First-principles data

According to PBE0-D3(BJ)/SMD//B3LYP-D4, the reaction SiF3-OGa(OH)2(H2O) + H2O assisted by H3PO4 (aqueous Si–O cleavage, Ga silicate cluster model) (plus 3 explicit H2O, etchant conc. 1 M, proceeding associatively) (remark: this method missed its lab check; includes the metal's uptake of water; the metal may hold too few waters; forms with a further bridge, which can be much lower, were left out) has a Gibbs free energy of the reactant complex relative to the separated reactants at 25 °C of -26.8 kJ/mol, a Gibbs energy of activation Δ‡G for TS1 measured from the isolated reactants (formation of the Si-O bond, 25 °C) of 3.7 kJ/mol, a ΔG of the first intermediate (adduct) vs. separated reactants at 25 °C of 8.0 kJ/mol, a Gibbs free energy of TS2 (2 H transfers) relative to the separated reactants at 25 °C of 6.5 kJ/mol, a Gibbs free energy of the second intermediate (adduct) relative to the separated reactants at 25 °C of -8.8 kJ/mol and a ΔG(separated reactants → product complex) at 25 °C of -16.6 kJ/mol.
According to r²SCAN+rVV10, an S atom (in SH; bonded to H, and to In of the surface) of the adsorbed product of the step H2S → SH* + H* (H2S dissociates at a bond to H) on bare InAs(110) (coverage 0.64 per nm²) (remark: the product may have lower forms) has a bonded S–H distance of 1.35 Å, a S–In bond length to the surface of 2.43 Å and a height relative to the topmost heavy atom of the surface before adsorption of 1.8 Å.
According to r²SCAN, AlSb (F-43m) with Se on 3.12% of the Sb sites (5.4×10²⁰ cm⁻³) (periodic array of neutral dopants, at the undoped r2SCAN+rVV10 lattice) (remark: not checked against measurements) has a mean stress-free linear lattice strain of -0.177 %, a fractional lattice constant change divided by dopant number density of -3.32 Å³ and a calculated band gap change due to dopant-induced lattice strain alone of -0.007 eV.
At the PBEsol on r²SCAN geometries level, vacancy-assisted scandium migration in WSi2 (tungsten silicide) (space group I4/mmm) (W-substitutional, in a pair with V_W, rich limits at Δμ_i = 0 or zero vacancy formation energy, whichever is reached first, without other compounds) (remark: the same calculation in r2SCAN missed its lab check; may not be converged with the cell's size; an upper bound; diffusion in real samples may be far faster) shows a diffusion activation energy at the equilibrium vacancy concentration under W-rich conditions of 9.76 eV and a diffusion activation energy at the equilibrium vacancy concentration under Si-rich conditions of 8.42 eV.
According to r²SCAN, an O atom (bonded to 2 In and 1 Zn; 3.86 Å from the defect) at interstitial H (charge -1; as a hydroxyl; nearest metals In at 2.4 Å, In at 2.7 Å, In at 2.8 Å, In at 2.8 Å and Zn at 3.2 Å) in amorphous indium-zinc oxide (5:1 In:Zn) (remark: such values missed their lab check; a learned potential made the glass; it may ionize in a larger cell; metals trap two of the electrons, and in HSE06 such forms are almost never as stable as charge +1; includes a lasting rearrangement of the glass) has a nuclear quadrupole coupling constant C_Q of ¹⁷O of 2.31 MHz and an EFG asymmetry parameter η of 0.74.
At the GGA-PBEsol level, w-AlN with 12.5% of the cation sites occupied by Mg and 12.5% by Zr (dopants in fully substituted c-axis columns) (Al36Mg6Zr6N48 cell relaxed to zero stress, spatially uniform P reversal passing through the layered hexagonal configuration) (remark: the same calculation in r2SCAN+rVV10 missed its lab check; real films switch at far lower fields) shows an intrinsic coercive field from the maximum slope of the switching path, forward of 18.1 MV/cm and an intrinsic coercive field from max. dE/dP along the path, backward switching of 17.5 MV/cm.
At the HSE06 ΔSCF on r²SCAN geometries level, a Zn atom (with a share of the trapped electrons; neighbours O at 1.93, 1.98 and 1.99 Å; nearest metal Ga at 2.47 Å; 1.51 Å from the defect) at an O vacancy (charge 0; the missing O was bonded to 1 Ga and 2 Zn; nearest metals Ga at 1.5 Å, Zn at 1.5 Å, Zn at 2.1 Å, Ga at 3.2 Å and Zn at 3.4 Å) in amorphous gallium-zinc oxide (1:2 Ga:Zn) (remark: not checked against measurements; a learned potential made the glass) shows a Zn 2p XPS binding energy shift vs. the mean over Zn atoms in the defect-free film of -0.02 eV.
According to r²SCAN, an O atom (bonded to 2 In and 1 Ga; 4.00 Å from the defect) at an O vacancy holding one H (charge +1; as H on metal; the missing O was bonded to 3 In; nearest metals In at 2.0 Å, In at 2.1 Å, In at 2.3 Å, Zn at 2.8 Å and Ga at 3.3 Å) in amorphous In-Ga-Zn-O (In:Ga:Zn = 3:1:1) (remark: not checked against measurements; a learned potential made the glass; includes a lasting rearrangement of the glass; without the cell's charged background, about 0.2 eV higher per unit of positive charge; with the core hole its sign may differ) has an initial-state O 1s core-level binding energy shift relative to the O average in the defect-free film of -0.31 eV and an O 1s binding energy shift in the initial-state approximation, relative to the same atom without the defect of -0.02 eV.
At the r²SCAN+rVV10 level, the band of the antisymmetric deformation of CH3 bonded to C (5 modes per cell) at the reacting site after the step Ru(dmbd)(CO)3 → Ru(dmbd)(CO)2* + CO* (dmbd = 2,3-dimethylbutadiene) on bare (111)-oriented Al (cell covering 1.1 square nanometres) (remark: such values missed their lab check in r2SCAN+rVV10; the product may have lower forms) shows a harmonic band position averaged over modes with intensities as weights of 1463 cm⁻¹ and a harmonic frequency of the deuterated isotopologue (D replacing H) of 1081 cm⁻¹.
According to HSE06 ΔSCF on r²SCAN geometries, an O atom (of a hydroxyl; neighbours Zn at 2.03 Å (which has 4 O), In at 2.17 Å (6 O), In at 2.40 Å (6 O); H at 1.000 Å; 1.0 Å from the defect) at two interstitial H from a split H2 (charge 0; as one H on metal and a hydroxyl; the metals nearest to either H are Zn at 1.6 Å, Zn at 2.4 Å, In at 2.5 Å, Zn at 2.6 Å and In at 2.7 Å) in amorphous indium-zinc oxide (2:1 In:Zn) (remark: a learned potential made the glass) has an O 1s XPS binding energy shift vs. the mean over O atoms in the defect-free film of 1.72 eV.
At the HSE06 on r²SCAN geometries level, an O atom (bonded to 1 In, 1 Ga and 1 Zn; to 2 In, 1 Ga and 1 Zn without the defect; 2.38 Å from the defect) at an O vacancy holding one H (charge +1; as H on metal; the missing O was bonded to 2 In and 1 Zn; nearest metals In at 2.1 Å, Zn at 2.5 Å, Zn at 2.6 Å, In at 2.7 Å and Zn at 3.2 Å) in amorphous In-Ga-Zn-O (In:Ga:Zn = 2:1:2) (remark: such values missed their lab check; a learned potential made the glass) shows a nuclear quadrupole coupling constant C_Q of ¹⁷O of 4.63 MHz.
According to r²SCAN molecular dynamics, one impact of a neutral 15 eV Ar atom on Cl/Si(100) at a coverage of 10.2 atoms/nm² (starting from the clean p(2×2) buckled-dimer surface) (normal incidence, aimed 0.1 Å from the highest Si atom, on a line passing 1.85 Å from an Cl 1.0 Å above the top and 0.10 Å from an Si at the top, slab at 0 K, depths below the host's highest atom, negative above it) (remark: one trajectory, not a mean) has an E_kin of the slab at 1.3 fs of 0.00 eV, an E_kin of the slab at 8.9 fs of 0.00 eV, an E_kin of the slab at 16.7 fs of 0.01 eV, an E_kin of the slab at 24.9 fs of 0.29 eV, an E_kin of the slab at 35.9 fs of 3.23 eV and an E_kin of the slab at 38.4 fs of 4.51 eV.